{"formula": "WSi2N4 on SiH", "xc": "HSE06 with r²SCAN's spin-orbit shift", "calculated lower sheet's gap [eV]": 2.91, "calculated upper sheet's gap [eV]": 2.73}
{"formula": "PbTe(100)/Si(111) heterojunction", "xc": "r²SCAN+rVV10 with HSE06 band edges", "valence offset (film less substrate) [eV]": 0.000526, "conduction offset (film less substrate) [eV]": -0.730}
{"formula": "Cu3Au(111) on CaAl4O7(100)", "xc": "r²SCAN+rVV10", "remark": "this method failed a lab check: work of separation", "work of separation [J/m²]": 0.828}
{"formula": "hexagonal La(0001)/SiO2(001) [P41212] interface, coincidence cell 3", "xc": "r²SCAN+rVV10 with HSE06 band edges", "remark": "this method failed a lab check: a barrier's change between two metals on one substrate", "electron barrier [eV]": 1.79, "hole barrier [eV]": 5.76}
{"formula": "4H-SiC channel with an a-Ho0.7Si0.3O1.65 dielectric", "xc": "r²SCAN with hybrid band edges", "remark": "a learned potential made the glass; this method failed a lab check: barrier for electrons; 4f levels left out", "electron barrier [eV]": 1.04}
{"formula": "Fm-3m GeTe(111) on P63/mmc Li3P(10-10), fit 2", "xc": "r²SCAN+rVV10", "work of separation [J/m²]": 0.758, "shortest distance across [Å]": 2.45, "interface dipole [eV]": 2.20}
{"formula": "Im-3m Na(110) on C2/m AlWO4(20-1)", "xc": "r²SCAN+rVV10", "remark": "this method failed a lab check: work of separation", "work of separation [J/m²]": 1.64}
{"formula": "SnF4(001)/orthorhombic CsPbBr3(010) heterojunction", "xc": "r²SCAN+rVV10 with HSE06 band edges", "valence offset (film less substrate) [eV]": -5.53, "conduction offset (film less substrate) [eV]": -1.65}
{"formula": "Nb4Sn3", "sg": "I-43d", "xc": "r²SCAN", "volume [Å³ per atom]": 20}
{"formula": "CsS(101)/CdP2(110) heterojunction, coincidence cell 3", "xc": "r²SCAN+rVV10 with HSE06 band edges", "valence offset (film less substrate) [eV]": -1.09, "conduction offset (film less substrate) [eV]": -0.509}
{"formula": "Ti3AlN(110) on Ga7Te10(01-12)", "xc": "r²SCAN+rVV10", "remark": "this method failed a lab check: work of separation", "work of separation [J/m²]": 3.02}
{"formula": "Pb(111) deposited on Ta-terminated Ta2N(10−11)", "xc": "r²SCAN+rVV10", "work of separation [J/m²]": 2.63, "work of adhesion (at most twice the metal's surface energy) [J/m²]": 0.931, "contact angle [degrees]": 0, "spacing [Å]": 1.73}
{"formula": "CaCd2As2(0001) on WSe2(0001)", "xc": "r²SCAN+rVV10", "work of separation [J/m²]": 0.415, "shortest distance across [Å]": 2.96, "interface dipole [eV]": 0.121}
{"formula": "ZrRu(110) on TaIr3(110)", "xc": "r²SCAN+rVV10", "work of separation [J/m²]": 5.03, "shortest distance across [Å]": 2.57, "contact potential [eV]": -0.217}
{"formula": "I4/mmm NbGa3(001) on Fm-3m Ir2P(100)", "xc": "r²SCAN+rVV10", "work of separation [J/m²]": 5.87, "shortest distance across [Å]": 2.67, "contact potential [eV]": -0.765}
{"formula": "Im-3m Mo(110) on F-43m SiGe(110)", "xc": "r²SCAN+rVV10 with HSE06 band edges", "remark": "this method failed a lab check: a barrier's change between two metals on one substrate", "electron barrier [eV]": 0.614, "hole barrier [eV]": 0.394}
{"formula": "ThNiSn(110)/CuAlSe2(110) heterojunction", "xc": "r²SCAN+rVV10 with HSE06 band edges", "valence offset (film less substrate) [eV]": 0.983, "conduction offset (film less substrate) [eV]": -1.09}
{"formula": "trigonal La2O3(0001) on AgCu2PS4(110)", "xc": "r²SCAN+rVV10", "work of separation [J/m²]": 0.426, "shortest distance across [Å]": 1.94, "interface dipole [eV]": -0.677}
{"formula": "bilayer with WTeS on top of GaSe", "xc": "r²SCAN+rVV10 with HSE06 band edges", "electron barrier from the lower sheet into the upper [eV]": -1.02}
{"formula": "bilayer with Mo0.25W0.75S2 on top of ZrS2", "xc": "r²SCAN+rVV10 with HSE06 band edges", "electron barrier from the lower sheet into the upper [eV]": 1.06}
{"formula": "Ti5Se4(100) on Cu3TaTe4(110)", "xc": "r²SCAN+rVV10", "remark": "this method failed a lab check: work of separation", "work of separation [J/m²]": 0.668}
{"formula": "TaN(11-20) [P-6m2] on Fe2O3(0001)", "xc": "r²SCAN+rVV10", "remark": "this method failed a lab check: work of separation", "work of separation [J/m²]": 3.99}
{"formula": "ThNi2(10-10) on Li2PdO2(001)", "xc": "r²SCAN+rVV10", "shortest distance across [Å]": 1.83, "interface dipole [eV]": 1.36}
{"formula": "KLaO2(0001)/NiBr2(0001) heterojunction", "xc": "r²SCAN+rVV10 with HSE06 band edges", "valence offset (film less substrate) [eV]": 1.54, "conduction offset (film less substrate) [eV]": 3.39}